Calculated properties

compound  space group  case  method  result
ZrRhP (001)  #62  Rh termination above P  DFT-r2SCAN  outward relaxation of surface Rh atoms relative to the slab center -0.26 Å
TiRh  P4/mmm  (001) surface, ending in half a plane of Ti over Rh  DFT-r2SCAN  outward relaxation of surface Ti atoms relative to the slab center -0.39 Å
antiperovskite Fe3RhN (111)  -  half a plane of N termination above Fe3Rh  DFT-r2SCAN  outward relaxation of surface N atoms relative to the slab center -0.02 Å
Sr3Cu2Fe2O5S2 (101)  #139  half a plane of Sr termination above O  DFT-r2SCAN  outward relaxation of surface Sr atoms relative to the slab center -0.33 Å
GaRuO4 (10-1)  #14  2 O termination above GaRu  DFT-r2SCAN  outward relaxation of surface O atoms relative to the slab center 0.08 Å
antifluorite Li2Se (111)  -  Li termination above Se  DFT-r2SCAN  outward relaxation of surface Li atoms relative to the slab center -0.17 Å
VOs (110)  #221  VOs termination above VOs  DFT-r2SCAN  outward relaxation of surface V atoms relative to the slab center 0.08 Å; outward relaxation of surface Os atoms relative to the slab center -0.17 Å
Tb3NiSi2 (001)  #62  Tb termination above Si  DFT-r2SCAN  outward relaxation of surface Tb atoms relative to the slab center -0.11 Å
Bi-IV  Cmce  (101) surface, ending in Bi over Bi and Bi  r2SCAN+rVV10  outward relaxation of surface Bi atoms relative to the slab center -0.22 Å
Y3Mg3Ir2Ag  P-62m  (10-10) surface, ending in half a plane of YMgAg over Mg  DFT-r2SCAN  outward relaxation of surface Y atoms relative to the slab center -0.38 Å; outward relaxation of surface Mg atoms relative to the slab center -0.12 Å; outward relaxation of surface Ag atoms relative to the slab center 0.03 Å
Sr3PdIrO6 (111)  #15  Sr termination above Sr and 2 O  DFT-r2SCAN  outward relaxation of surface Sr atoms relative to the slab center -0.25 Å
Ti2ZnGa3  Cmmm  (131) surface, ending in Ti2ZnGa3 over Ti2ZnGa3  DFT-r2SCAN  outward relaxation of surface Ti atoms relative to the slab center -0.13 Å; outward relaxation of surface Zn atoms relative to the slab center 0.17 Å
LaTiSbO6 (10-10)  #163  half a plane of La2O4 termination above TiSb  DFT-r2SCAN  outward relaxation of surface O atoms relative to the slab center -0.02 Å; outward relaxation of surface La atoms relative to the slab center -0.46 Å
AlB2-type BaGa2  P6/mmm  (0001) surface, ending in half a plane of Ba over 2 Ga  DFT-r2SCAN  outward relaxation of surface Ba atoms relative to the slab center -0.44 Å
C3H10N2TeZn (001)  #57  H termination above H and N  r2SCAN+rVV10  outward relaxation of surface H atoms relative to the slab center -0.10 Å
BaMn2Si2O7  C2/c  (110) surface, ending in O over O and O  r2SCAN+U  outward relaxation of surface O atoms relative to the slab center -0.13 Å
CaCoSi (001)  #129  Ca termination above Si  r2SCAN+rVV10  outward relaxation of surface Ca atoms relative to the slab center 0.04 Å
Sr2Sn (100)  #62  Sr termination above Sr and 2 Sn  DFT-r2SCAN  outward relaxation of surface Sr atoms relative to the slab center -0.38 Å
Na4UO5  I4/m  (100) surface, ending in Na over O and Na  DFT-r2SCAN  outward relaxation of surface Na atoms relative to the slab center 0.03 Å
monoclinic Y2WO6 (100)  -  half a plane of YO2 termination above O  DFT-r2SCAN  outward relaxation of surface Y atoms relative to the slab center -0.19 Å
ilmenite-type MnSnO3  R-3  (10-14) surface, ending in O over 2 O  r2SCAN+U  outward relaxation of surface O atoms relative to the slab center -0.04 Å
ScInO3 (100)  #62  2 O termination above O  DFT-r2SCAN  outward relaxation of surface O atoms relative to the slab center -0.27 Å
Sc2Te3  P21/m  (001) surface, ending in Te over Sc  r2SCAN+rVV10  outward relaxation of surface Te atoms relative to the slab center 0.15 Å
BaCaMgSbAs (010)  #36  Ba termination above Sb  r2SCAN+rVV10  outward relaxation of surface Ba atoms relative to the slab center -0.22 Å
Gd2AlGe2 (001)  #15  half a plane of Al termination above Gd  DFT-r2SCAN  outward relaxation of surface Al atoms relative to the slab center -0.14 Å
PrPdSn (10-10)  #189  half a plane of PrPdSn termination above Sn  DFT-r2SCAN  outward relaxation of surface Pd atoms relative to the slab center -0.33 Å; outward relaxation of surface Sn atoms relative to the slab center 0.08 Å; outward relaxation of surface Pr atoms relative to the slab center -0.18 Å
LiRuF6  R-3  (0001) surface, ending in half a plane of Li over 3 F  DFT-r2SCAN  outward relaxation of surface Li atoms relative to the slab center -2.21 Å
ZrSnTe (001)  #129  Te termination above Zr  DFT-r2SCAN  outward relaxation of surface Te atoms relative to the slab center 0.10 Å
BaMn(PO4)F2  P21/c  (001) surface, ending in O over O (out of BaPO), F, BaP (out of BaPO) and O  r2SCAN+U  outward relaxation of surface O atoms relative to the slab center -0.18 Å
MnSO4 (001)  #63  half a plane of Mn termination above O  r2SCAN+U  outward relaxation of surface Mn atoms relative to the slab center -0.44 Å
LiBa2OsO6  Fm-3m  (111) surface, ending in half a plane of Li over BaO3  DFT-r2SCAN  outward relaxation of surface Li atoms relative to the slab center -0.58 Å
Gd3GaO6 (010)  #36  2 O termination above O and 3 Gd  DFT-r2SCAN  outward relaxation of surface O atoms relative to the slab center -0.42 Å